Simulation summary

Within DFT (LDA), the (100) face of AgIn (P2₁/m) (6.5 Å slab) (remark: doubtful: it includes the strain energy of another functional's geometry) is found to have a surface energy σ of 0.83 J/m^2.
The (001) face of PtPd₈ (I4/mmm) (3.9 Å slab) was studied in BEEF-vdW, where its density of states within about 0.2 eV of the Fermi energy equals 2.083 states/eV per atom.
BaCuGa₂ (Cmcm) was studied in PBEsol+U+SOC, where its density of states within about 0.4 eV of the Fermi energy equals 0.452 states/eV per atom.
Within HSEsol, the (001) face of RhAsTe (P2₁3) (6.2 Å slab) is found to have a calculated band gap E_g of 0.77 eV.
Within GAM, a neutral Ti antisite on the Sr site (Ti_Sr) (site 2 of 2) in Sr₃NbTi₂O₉ (P-3m1) (30-site supercell, all Δμ = 0 relative to the elemental phases) is found to have a formation energy E_f of 3.82 eV.
Within DFT (LDA), a neutral Li vacancy in LiF2H (R-3m) (32-atom cell) is found to have a total spin moment m_s of the cell of 1 μ_B and a max. atomic spin moment m_s of 0.103 μ_B.
Within hybrid DFT (HSE06), Cu substituting for Zn (site 3 of 3) in MgZn3Se3Te (R3m) (1 in 12) is found to have a calculated energy gap between occupied and unoccupied states of 0.000 eV.
ZnCd3Se4 (Amm2) was studied in vdW-DF-cx, where its mixing energy relative to ZnSe and CdSe in the P42/mnm structure equals 8.376 meV per atom.
Sb substituting for Hf (Sb_Hf) in a sheet of HfTaS₂Se₂ (1 out of 6) was studied in DFT (LDA) (remark: doubtful), where its work function φ equals 5.15 eV.
A neutral vacant vanadium site (Va_V) (next to 2 S, 2 Se and 8 V) in V₅Se₂S₂ (C2/m) (27-site supercell, all Δμ = 0 relative to the elemental phases) was studied in r²SCAN+rVV10+SOC (remark: doubtful: it includes the strain energy of another functional's geometry), where its formation energy E_f equals 1.83 eV.
Within HISS, the (001) face of ScBiO₃ (P2₁/c) (15.0 Å slab) is found to have a conduction band minimum below the vacuum level of 1.92 eV.
The (110) face of Na₄InBr₅ (I4/m) (13.5 Å slab) was studied in N12, where its conduction band minimum below the vacuum level equals 1.63 eV.
Ag₂UF₈ (I4/mmm) was studied in hybrid DFT (HSE06), where its volume per atom equals 17.3 Å3/atom.
Within DFT-PBEsol, a neutral vacant O site (Va_O) (5-fold site) in K₂BaMnV₂O₈ (P-3m1) (periodic cell with 28 atoms) (remark: doubtful) is found to have a calculated width of the largest electronic gap close to E_F of 0.657 eV.
Within mBEEF, the (010) face of Y₂SSe₂ (Immm) (11.2 Å slab) (remark: doubtful: it includes the strain energy of another functional's geometry) is found to have a surface energy σ of 0.39 J/m^2.
Sb substituting for S (Sb_S) in chalcopyrite AgAlS₂ (1 out of 16) was studied in MS0, where its total spin moment m_s of the cell equals 0.998 μ_B and its max. atomic spin moment m_s equals 0.223 μ_B.
Within r²SCAN+SOC, a neutral Zr antisite on the Zn site (Zr_Zn) (site 1 of 4) in ordered Hf₀.₂₅Zr₀.₇₅Zn₂ (P3m1) (periodic cell with 36 atoms) is found to have a density of states within about 0.4 eV of the Fermi energy of 0.847 states/eV per atom.
Zn substituting for Cu (Zn_Cu) in 2H delafossite YCuO₂ (1 out of 8) was studied in DFT (r2SCAN), where its total spin moment m_s of the cell equals 1 μ_B and its max. atomic spin moment m_s equals 0.173 μ_B.
CoPtNi₄ (Cmmm) was studied in hybrid DFT (HSE06) (remark: doubtful: the cell isn't fully relaxed), where its calculated band gap E_g equals 0.00 eV.
Pb₅MgSe₃S₃ (P4/mmm) was studied in GW (G0W0 from r²SCAN), where its calculated band gap E_g equals 0.78 eV.
Within r²SCAN+rVV10, ScNbC₂ (P6₃/mmc) (remark: doubtful: it includes the strain energy of another functional's geometry) is found to have a ΔE_f of -0.71 eV per atom.
The (11-20) surface of MoAlN2 (P3m1) (7.5 Å film) was studied in hybrid DFT (HSE06), where its work function φ equals 3.63 eV.
Within DFT (r2SCAN), Co substituting for Mg (Co_Mg) in wolframite-type MgWO₄ (1 out of 8) is found to have a total spin moment m_s of the cell of 3 μ_B and a max. atomic spin moment m_s of 2.623 μ_B.
Sr substituting for Ir (Sr_Ir) in A15 Mo₃Ir (1 out of 8) was studied in DFT (r2SCAN), where its density of states within about 0.4 eV of the Fermi energy equals 1.044 states/eV per atom.